Computed values

Hg3Nb2O2F8 [Cm] was studied in r2SCAN+rVV10, where its density equals 6.36 g/cm³, its energy above competing phases equals 59 meV/atom and its cohesive energy equals 4.41 eV/atom.